At the r2SCAN level, Ni substituting for Si at the (112)[1-10] symmetric tilt grain boundary in C11b MoSi2 (most stable site, one solute atom per 0.82 nm²) shows a distance between the nickel solute and its closest silicon neighbor of 2.16 Å, a distance between the nickel solute and its closest molybdenum neighbor of 2.56 Å, a q_Bader of the Ni solute of -0.76 e, a Hirshfeld magnetic moment on the Ni solute atom of 0.00 Bohr magnetons and a Voronoi atomic volume of segregated Ni of 13.7 Å^3.